First-principles data

Calculations on the S_N-Li_Al complex in AlN (charge +2, spin 3/2, about C3v symmetry, nucleus: Al with 4 N at 1.87 to 1.89 Å, 1.89 Å from the atom with the most spin, mean of 6 alike) with hybrid DFT (HSE06) (remark: the ground state is unsure; the isotropic part lacks core polarization) yield a principal ²⁷Al hyperfine value (smallest in size) of -8.63 MHz, a principal ²⁷Al hyperfine value (middle in size) of -9.46 MHz and a principal ²⁷Al hyperfine value (largest in size) of -9.56 MHz.
Calculations on the Zr_Al-Zn_Al complex in alpha-Al2O3 (charge -1, spin 1/2, about C1 symmetry, nucleus: Al with 6 O at 1.85 to 2.01 Å, 3.52 Å from the atom with the most spin) with hybrid DFT (HSE06) (remark: the isotropic part lacks core polarization) yield a principal ²⁷Al hyperfine value (smallest in size) of 21.8 MHz, a principal ²⁷Al hyperfine value (middle in size) of 22.1 MHz and a principal ²⁷Al hyperfine value (largest in size) of 26.0 MHz.